Calculated properties

With harmonic transition-state theory on optB88-vdW//rev-vdW-DF2, we obtain for the reaction Rh(CH2CHCHCH2)(Cp)* + O* → Rh(cyclo[CCHCHCHCH])(CH2CHCHCH2)* + OH* on Rh(211) (remark: the same calculation in rev-vdW-DF2 missed its lab check on barriers; an adsorbate's ring lies on the surface, and has nearly left its metal; DFT didn't follow the whole path) a log10 of the backward rate constant in s⁻¹ (300 °C, per site at unit coverages) of -9.3.
With harmonic transition-state theory on RPBE//rev-vdW-DF2, we obtain for the dissociation of adsorbed Al(CH3)2ClF into adsorbed Al(CH3)2F and Cl on the Al/Ru-terminated RuAl(110) surface a log10 of the backward rate constant in s⁻¹ (300 °C, per site at unit coverages) of 7.7.
With harmonic transition-state theory on RPBE//rev-vdW-DF2, we obtain for CH3CH2OH* dissociation to CH3CHOH* + H* on CH3/Ru(0001) with 5.9 CH3 species/nm² (1.02 nm² cell) a log10 of the backward rate constant in s⁻¹ (300 °C, per site at unit coverages) of 6.2 and a log10 of the reaction probability per collision from the gas (300 °C, if the layer doesn't block it) of -16.8.
With harmonic transition-state theory on optB88-vdW//rev-vdW-DF2, we obtain for the reaction H2* + I* → HI* + H* on Al-terminated Al3Ti(110) precovered with 6.4 I per nm² (1.4 nm² cell) (remark: the same calculation in rev-vdW-DF2 missed its lab check on clean surfaces' barriers; the layer has a lower arrangement that the search missed; the surface itself rearranges; may be too fast, as any rise to the separated fragments isn't counted; a reactant or product has no intact minimum) a log10 of the backward rate constant in s⁻¹ (300 °C, per site at unit coverages) of 6.0.
Calculations on dissociation of adsorbed Al(C2H5)2 into adsorbed Al(C2H5) and C2H5 on the Al-terminated (110) surface of D0₂₃ ZrAl3 with harmonic transition-state theory on optB88-vdW//rev-vdW-DF2 (remark: the same calculation in rev-vdW-DF2 missed its lab check on barriers; no saddle, as the path falls straight to the products; a reactant or product has no intact minimum) yield a log10 of the backward rate constant in s⁻¹ (300 °C, per site at unit coverages) of 11.1.
With harmonic transition-state theory on RPBE//rev-vdW-DF2, we obtain for the reaction CH3Cl* → CH3* + Cl* on Si-terminated Mo5Si3(110) a log10 of the backward rate constant in s⁻¹ (300 °C, per site at unit coverages) of -3.6 and a log10 of the reaction probability per collision from the gas (300 °C) of -7.0.
With harmonic transition-state theory on r2SCAN+rVV10//rev-vdW-DF2, we obtain for the reaction Mo(CH2CHCH2)Cp(CO)2* → Mo(cyclo[CCHCHCHCH])(CH2CHCH2)(CO)2* + H* on Mo(110) (remark: the same calculation in rev-vdW-DF2 missed its lab check on barriers; an adsorbate's ring lies on the surface, and has nearly left its metal; it probably has a faster way to split) a log10 of the backward rate constant in s⁻¹ (300 °C, per site at unit coverages) of -3.9.
Calculations on the reaction NiCp(NO)* → Ni(cyclo[CCHCHCHCH])(NO)* + H* on Ni/Si-terminated NiSi(010) (axes b < a < c) with harmonic transition-state theory on RPBE//rev-vdW-DF2 (remark: an adsorbate's ring lies on the surface, and has nearly left its metal) yield a log10 of the backward rate constant in s⁻¹ (300 °C, per site at unit coverages) of 2.3.
Calculations on the reaction SiH2I2* → SiHI2* + H* on Si-terminated tetragonal MoSi2(112) precovered with 3.6 (Cp) per nm² (1.65 nm² cell) with harmonic transition-state theory on RPBE//rev-vdW-DF2 (remark: the layer rearranges into a higher form than its reference, and a lower one may exist; the search may have missed a lower arrangement of the layer; the barrier may be too low, as DFT didn't follow the whole path) yield a log10 of the backward rate constant in s⁻¹ (300 °C, per site at unit coverages) of 5.1 and a log10 of the reaction probability per collision from the gas (300 °C, if the layer doesn't block it) of -24.4.
Calculations on the elementary step Al(CH3)F* → Al(CH3)* + F* on RhAl(110) (Al/Rh termination) precovered with 6.9 Al(CH3) nm⁻² (1.01 nm² cell) with harmonic transition-state theory on RPBE//rev-vdW-DF2 (remark: the surface itself rearranges; the layer rearranges into a higher form than its reference, and a lower one may exist; the saddle has no imaginary mode on a rigid slab) yield a log10 of the backward rate constant in s⁻¹ (300 °C, per site at unit coverages) of 1.9.
With harmonic transition-state theory on RPBE//rev-vdW-DF2, we obtain for SiH4* → SiH3* + H* on I-precovered, Si-terminated NbSi2(10-12) (5.2 I/nm²) (1.53 nm² cell) (remark: the layer rearranges into a higher form than its reference, and a lower one may exist; an adsorbed state may be short-lived; the surface itself rearranges) a log10 of the backward rate constant in s⁻¹ (300 °C, per site at unit coverages) of 6.2.
Calculations on the reaction SiH4* → SiH3* + H* on Si-terminated Mo3Si(110) precovered with 17.7 F per nm² (1.35 nm² cell) with harmonic transition-state theory on RPBE//rev-vdW-DF2 (remark: the surface itself rearranges; the layer rearranges into a higher form than its reference, and a lower one may exist; the barrier may be too high, as the path starts above the reactants' lowest state) yield a log10 of the backward rate constant in s⁻¹ (300 °C, per site at unit coverages) of 5.8.